DFT results

When Hf3Pb3C4Ge2 in P3m1 is calculated with LDA (remark: doubtful: it includes the strain energy of another functional's geometry), the enthalpy of formation is 0.55 eV per atom.

We ran LDA on orthorhombic Ru2PtPd2Ni3 in Pmm2, no. 25 (remark: doubtful: it includes the strain energy of another functional's geometry) and found that its enthalpy of formation is 0.18 eV per atom.

When orthorhombic ordered AlP0.25As0.5Sb0.25 in Pmm2, no. 25 is calculated with PBEsol, the enthalpy of formation is -0.36 eV per atom.

We ran PBEsol on orthorhombic Fe2Ni2O in Cmmm, no. 65 and found that its enthalpy of formation is -0.25 eV per atom.

We ran LDA on TaNbCSi in R3m and found that its enthalpy of formation is -0.49 eV per atom.

When rhombohedral Hf2NbN2 in R3m, no. 160 is calculated with RPBE (remark: doubtful: it includes the strain energy of another functional's geometry), the enthalpy of formation is -1.20 eV per atom.

When hexagonal ScCo6Sn4Ge2 in P6/mmm, no. 191 is calculated with PBE, the enthalpy of formation is -0.24 eV per atom.

We ran PET-MAD-S 1.6 (machine-learned potential) on cubic ScCd2 in Fd-3m, no. 227 and found that its enthalpy of formation is -0.24 eV per atom.

When orthorhombic Ba3ZrNb2O9 in Cmmm, no. 65 is calculated with SevenNet-0 (machine-learned potential), the enthalpy of formation is -2.94 eV per atom.

We ran PBE+U on orthorhombic TlFeHfF7 in Cmcm, no. 63 and found that its enthalpy of formation is -3.32 eV per atom.

We ran SevenNet-0 (machine-learned potential) on monoclinic ordered Zr0.25Hf0.75O2 in P2/m, no. 10 and found that its enthalpy of formation is -3.51 eV per atom.

When monoclinic ordered Sn0.5Ge0.5S0.25Se0.75 in Pm, no. 6 is calculated with r2SCAN (remark: doubtful: it includes the strain energy of another functional's geometry), the enthalpy of formation is -0.32 eV per atom.

We ran LAK on rhombohedral Cu4SnSb10 in R3m, no. 160 (remark: doubtful: it includes the strain energy of another functional's geometry) and found that its enthalpy of formation is 0.08 eV per atom.

When Rb2PbCl6 in Fm-3m is calculated with PBE (remark: doubtful: it includes the strain energy of another functional's geometry), the enthalpy of formation is -1.34 eV per atom. Measurements on Rb2PbCl6 (Fm-3m) find a formation enthalpy of -1293 kJ/mol (single crystal, 298 K).

We ran vdW-DF-C09 on trigonal Sn4Pb4C5Ge3 in P3m1, no. 156 (remark: doubtful: it includes the strain energy of another functional's geometry) and found that its enthalpy of formation is 0.94 eV per atom.

We ran PBE on L12 Pt3Ag in Pm-3m and found that its enthalpy of formation is 0.03 eV per atom.